First-principles data

crystal, symmetry, system, method, result
PbGe4Se3Te2, R3m, -1.2% biaxial strain in the (0001) plane, r2SCAN, hole conductivity effective mass (directional harmonic mean) 0.269 m_0; E_strain 2.048 meV/atom; average in-plane stress (tensile positive) -1.000 GPa
monoclinic Ge1 N4 Si2, No. 11, -, PBE, calculated energy band gap 3.56 eV